Simulation summary

yttrium nickel germanide (YNi4Ge) in No. 65 was studied in r²SCAN, where its n(Ge 4p) per atom summed over filled states equals 3.2 and its mean energy of the filled germanium 4p states measured from the Fermi level equals -4.34 eV. Within r²SCAN, Ca6Rh2Ag in Immm is found to have a n(Rh 4d) per atom summed over filled states of 9.0, a mean energy of the filled rhodium 4d states measured from the Fermi level of -1.86 eV, a n(Ag 4d) per atom summed over filled states of 9.9 and a mean energy of the filled silver 4d states measured from the Fermi level of -4.78 eV.